RPBE//rev-vdW-DF2 run on MoBr4 adsorbed on (112)-oriented, Si-terminated tetragonal MoSi2 after prior adsorption of 5.6 I atoms/nm², 1.24 nm² cell (remark: the same calculation in rev-vdW-DF2 missed its lab check on clean surfaces; the surface itself rearranges; the layer rearranges into a higher form than its reference, and a lower one may exist; it may split as it lands; the search may have missed a lower arrangement of the layer) finished: change in E_ads with respect to the pristine surface (positive = less strongly bound) = 4.18 eV
RPBE//rev-vdW-DF2 run on H2O on Cp-precovered Ru(10-15) (1.8 Cp/nm²), 1.69 nm² cell (remark: the same calculation in rev-vdW-DF2 missed its lab check on clean surfaces; the clean surface's cell may differ in width) finished: change in E_ads with respect to the pristine surface (positive = less strongly bound) = 0.21 eV
optB88-vdW//rev-vdW-DF2 run on Ir(hfac)(CO)2 adsorbed on Ir(211) precovered with 7.7 CO per nm², 1.82 nm² cell, hfac: hexafluoroacetylacetonate (remark: the same calculation in rev-vdW-DF2 missed its lab check on clean surfaces; it may split as it lands; an adsorbed state may be short-lived) finished: change in E_ads with respect to the pristine surface (positive = less strongly bound) = 2.70 eV
optB88-vdW//rev-vdW-DF2 run on SiH3SiH2SiH2 adsorbed on Si-terminated IrSi(011) (axes b < a < c) precovered with 8.9 Cl per nm², 1.57 nm² cell (remark: the same calculation in rev-vdW-DF2 missed its lab check on clean surfaces; an adsorbate has partly split; an adsorbed state may be short-lived) finished: change in E_ads with respect to the pristine surface (positive = less strongly bound) = 1.15 eV
rev-vdW-DF2 run on Si2H6 on Ni/Si-terminated NiSi(111) in the presence of preadsorbed CO (8.6 × 10¹⁴ cm⁻²), 1.16 nm² cell (remark: this method missed its lab check on clean surfaces; the surface itself rearranges; an adsorbed state may be short-lived; it binds differently on the clean surface) finished: change in E_ads with respect to the pristine surface (positive = less strongly bound) = 0.11 eV
r²SCAN+rVV10//rev-vdW-DF2 run on AlCl3* on Al/Ni-terminated NiAl(110) with 3.0 EtCp/nm², 1.64 nm² cell (remark: the same calculation in rev-vdW-DF2 missed its lab check on clean surfaces; the clean surface's cell may differ in width; it binds differently on the clean surface) finished: change in E_ads with respect to the pristine surface (positive = less strongly bound) = 0.11 eV
RPBE//rev-vdW-DF2 run on Mo((CH3)3CN)2(N(CH3)2)2 adsorbed on Mo(321) precovered with 1.8 (CH3)3CN per nm², 1.67 nm² cell (remark: the same calculation in rev-vdW-DF2 missed its lab check on clean surfaces; it may split as it lands; an adsorbed state may be short-lived) finished: change in E_ads with respect to the pristine surface (positive = less strongly bound) = 1.10 eV